crystal  symmetry  system  method  remark  maximum zone-center phonon frequency (no LO-TO splitting) [cm-1]
Cu₃PSe₄  I4̄2m, tetragonal  -  DFT (PBEsol)  without LO-TO splitting  349
Ag₄InSn₂Sb  I4/mmm, tetragonal  -  DFT (PBEsol)  without LO-TO splitting  149
AgZnTe₂  I4̄2d, tetragonal  -  PET-OMat-S (machine-learned potential)  without LO-TO splitting  165
CaCoCuSi2  I-4m2  -  SevenNet-0 (machine-learned potential)  without LO-TO splitting  356
Cu₂HgSiSTe₃  Cm, monoclinic  -  DFT (PBEsol)  without LO-TO splitting  439
SrAl₂S₄  I422, tetragonal  -  DFT (PBEsol)  without LO-TO splitting  506
CoPt₂Al₅  I4/mmm, tetragonal  -  MACE-MPA-0 (machine-learned potential)  without LO-TO splitting  370
SnPo  F4̄3m, cubic  -  PET-MAD-S 1.6 (machine-learned potential)  without LO-TO splitting  104
Nb₈Cu  I4/mmm, tetragonal  -  PET-OMat-S (machine-learned potential)  without LO-TO splitting  209
ZrNbSe₄  P2/m, monoclinic  -  GFN1-xTB (tight binding)  doubtful: it relaxed to a cell whose proportions differ from the given one's by over 8%; without LO-TO splitting  241
ScPt₆Ga  P4/mmm, tetragonal  -  HSE06 hybrid DFT  without LO-TO splitting  258
CuAlF₄  P4̄3m, cubic  at 6 GPa  DFT (PBEsol)  without LO-TO splitting  804
CaCdAs  C2/m, monoclinic  -  SevenNet-l3i5+D3(BJ) (machine-learned potential)  without LO-TO splitting  192
HfPdCdAl  F4̄3m, cubic  -  HSE06 hybrid DFT  without LO-TO splitting  214
TaNi₂Mo₈  C2/m, monoclinic  -  EAM (force field)  without LO-TO splitting  258
ordered Mg₀.₂Cd₀.₈S₀.₈Te₀.₂  I4̄m2, tetragonal  -  MACE-MPA-0 (machine-learned potential)  without LO-TO splitting  317
ordered In₀.₇₅Ga₀.₂₅Se₀.₇₅S₀.₂₅  R3m, rhombohedral  -  SevenNet-l3i5+D3(BJ) (machine-learned potential)  without LO-TO splitting  269
BeHgZnCdS4  Cm  -  PET-OMAD-S (machine-learned potential)  without LO-TO splitting  522
Pt₄AuCu₅  P4/mmm, tetragonal  -  PET-OMat-S (machine-learned potential)  without LO-TO splitting  219
CaCu₆As₂  P4/mmm, tetragonal  -  SevenNet-0 (machine-learned potential)  without LO-TO splitting  226
C₁₄H₂₀AuF₁₂N₂O₂  P2/c, monoclinic  -  SevenNet-l3i5+D3(BJ) (machine-learned potential)  without LO-TO splitting  3313
PuRh₃  Pm3̄m, cubic  +3.6% biaxial strain in the (111) plane  DFT-LDA  without LO-TO splitting  192
CaGaP₂O₈  C2/m, monoclinic  -  MACE-MPA-0 (machine-learned potential)  without LO-TO splitting  956
ordered In₂.₅Al₀.₅Sb₀.₅P₃.₅  R3m, rhombohedral  -  PET-MAD-S 1.6 (machine-learned potential)  without LO-TO splitting  412
Sr₂Ga₂Se₅  Ima2, orthorhombic  -  PET-OMAD-S (machine-learned potential)  without LO-TO splitting  245
Sc2Pt9Ga  P4/mmm  -  DFT (PBEsol)  without LO-TO splitting  265
Bi₃RuTi₂O₉  P3̄m1, trigonal  -  SevenNet-l3i5 (machine-learned potential)  without LO-TO splitting  732
Pd₂GaPb₃  Fmm2, orthorhombic  -  r2SCAN meta-GGA  without LO-TO splitting  157
Ag8Cd  I4/mmm  -  PET-MAD-S 1.6 (machine-learned potential)  without LO-TO splitting  139
TiIr₂  Cmcm, orthorhombic  -  SevenNet-0 (machine-learned potential)  doubtful: it relaxed to a cell whose proportions differ from the given one's by over 8%; without LO-TO splitting  217
PbGe₃Se₂Te₂  Fmm2, orthorhombic  -  PET-OMat-S (machine-learned potential)  without LO-TO splitting  170
Eu₂Pt₆Si  C2/m, monoclinic  -  DFT (PBEsol)  without LO-TO splitting  403